Simulation summary

1. atomic H coadsorbed with Cp on Ir(111) (Cp preadsorbed at 1.2 per nm²), 1.61 nm² of surface per periodic cell: RPBE//rev-vdW-DF2 (remark: the same calculation in rev-vdW-DF2 missed its lab check on clean surfaces; the clean surface's cell may differ in width) E_ads − E_ads(clean surface), positive if weaker 0.02 eV
2. CSi (F-43m, cubic), P_Si at the Si core of the 90° Shockley partial dislocation, Burgers vector 1/6⟨112⟩, line along ⟨110⟩, glide plane (111), core structure: glide set, with the double-period reconstruction, one defect per 12.3 Å of line: dielectric-dependent r2SCAN hybrid on r2SCAN geometries (remark: the same calculation in r2SCAN missed its lab check in Si) segregation energy to the dislocation for charge state +1, sign chosen so that positive means attraction 0.73 eV
3. Zr diffusion along the coincidence interface of Cu(001) with TiN(001), 13:9 supercell match, relative rotation 33.7°, with the strain (1.5% and 1.5%) applied to TiN: RPBE (remark: the same calculation in r2SCAN missed its lab check; an idealized interface) segregation energy from the Cu lattice interior, most stable bulk site as reference (negative = stable segregation) -1.32 eV
4. interstitial H in amorphous In-Mg-O with an In/Mg atomic ratio of 5/1, structure 3, 145 atoms per cell, EF = EC, μ = ½E(H2): HISS (remark: a learned potential made the glass; not checked against measurements) formation energy at the most stable site in charge state +1 -1.28 eV, minimum E_form over sites (q = -1, non-hydride structures omitted at q = -1) 0.76 eV
5. gas-phase dissociative electron attachment e⁻ + YH(tBu)2 → Y(tBu)2⁻ (rearranged) + H: r2SCAN-D4//ωB97X-D3(BJ) (remark: not checked against measurements) thermochemical reaction threshold ΔE(0 K) 2.31 eV
6. 2H-MoS2, complex formed by F replacing S and Se replacing S, 2H polytype, at the measured lattice, charge +1, atom: Se with 3 Mo at 2.51 to 2.53 Å, 6 S at 3.15 to 3.24 Å and 1 F at 3.18 Å, part of the defect: r²SCAN Se Bader charge q (ground state) -0.40 e
7. zinc oxide ZnO, complex formed by In replacing Zn and an O monovacancy, net spin moment: 0 μB for charge +3, 1 μB for charge +2, metastable defect configuration for charge +3: HSE06 + one-dimensional multiphonon theory (remark: one charge is never the lowest (negative U); the pair isn't bound at some charges; one vibration describes it poorly; from an extrapolated curve; near or past the s-wave limit, so it only shows fast capture; such values missed their lab check badly, and real capture can be far faster) σn (direct multiphonon, 300 K, q = +3) 2e-13 cm², σn (direct multiphonon, 150 K, q = +3) 7e-14 cm², σn (direct multiphonon, 450 K, q = +3) 3.5e-13 cm², electron capture coefficient Cn at room temperature by direct multiphonon capture, initial charge state +3 4.6e-06 cm³/s, activation energy of the electron capture cross-section near 300 K, charge state +3 0.04 eV
8. alpha-Al2O3, W replacing Al, net magnetization 2 μB (q = +1), 3 μB (q = 0): DD-r2SCAN (remark: a lower state was found; such values missed their lab check) PL FWHM (0 K, electron capture, initial charge +1) 0.78 eV, luminescence band width at 0 K for capture of a hole by the defect with charge 0 0.77 eV
9. an extra W atom in amorphous GeSe, charge +1, mean over cells: HSE06 on r2SCAN geometries (remark: not checked against measurements; a learned potential made the glass; a saddle is unconfirmed; a lower path may be missing) barrier to diffuse 10 Å from its lowest-energy site 4.34 eV
10. α-cristobalite SiO2(101) slab with a surface F density of 4.9 atoms/nm², Cl atom (bonded to Ta; Cl-Ta 2.32 Å; one of 4 alike) of intact adsorbed TaCl5, adsorbed at an areal density of 0.61/nm²: HSE06 ΔSCF on r2SCAN+rVV10 geometries (remark: not checked against measurements) Cl 2p3/2 BE shift from the 5-atom average of Cl bonded to Ta in gas-phase TaCl5 -0.91 eV
11. hydroxylated (0001) surface of hexagonal La2O3 with 10.0 OH groups per nm², C atom (in C2H3O2; bonded to 2 O and C) of the adsorbed product of the step OH* + AcOH → OAc* + H2O, adsorbed at an areal density of 0.83/nm²: r2SCAN ΔSCF on r2SCAN+rVV10 geometries (remark: its lab check passed, but had no case like this; one of several forms of this termination; the surface is metastable, as it has a lower form; the product may have lower forms; a little less sure, as it converged slowly) C 1s binding energy (referenced to the vacuum level of the adsorbate-free surface, calibrated to one measured line) 292.58 eV
12. gallium nitride GaN, complex formed by Be replacing Ga and Li at an interstitial site, charge 0, atom: N with 1 Be at 1.70 Å and 3 Ga at 1.94 to 1.95 Å, 1.7 Å from the defect: PBEsol ΔSCF on r2SCAN geometries (remark: such values missed their lab check) ΔBE(N 1s) vs. defect-free bulk -0.33 eV
13. a bilayer of SnSSe (S-Sn-Se from the bottom) on PtSe2 midway between AbC AbC and AbC BcA stacking, sites lettered from the bottom, anions in capitals, strained to a common lattice: rev-vdW-DF2 (remark: not checked against measurements) out-of-plane potential difference (top minus bottom, in vacuum) 266.5 mV
14. wurtzite GaN with Ca on 25% of the cation sites and Nb on 12.5% of the cation sites, stress-free, one quasi-random Ga30Ca12Nb6N48 cell: LDA (remark: the same calculation in HSE06 missed its lab check) calculated band gap (counting any defect levels) 1.2 eV
15. pristine AlN(11-20), reaction Zn(C2H5)2(g) → ZnC2H5* + C2H5* (dissociative adsorption; ZnC2H5 goes to the N atom and C2H5 to the Al atom) at two bonded surface atoms (bare Al and bare N), calculated in a cell of 1.07 square nanometers: HSE06-D3(BJ)//r2SCAN+rVV10 (remark: its k-points omit Γ, so the gap may be too wide; the path is probably at a poor site) calculated thin-slab Eg including surface states in the adsorbed-product state 3.88 eV
16. reaction Ru(chd)(CO)3* → Ru(CO)3* + chd* on Al-terminated RuAl(100) precovered with 1.2 chd per nm², 1.61 nm² cell, chd: 1,3-cyclohexadiene: harmonic transition-state theory on optB88-vdW//rev-vdW-DF2 (remark: the same calculation in rev-vdW-DF2 missed its lab check on clean surfaces' barriers; a lower path may have been missed; any barrier to entering the layer is left out; DFT didn't follow the whole path; may be too fast, as any rise to the separated fragments isn't counted) decadic logarithm of the reactive sticking coefficient at 300 °C in the absence of blocking by the layer 0.0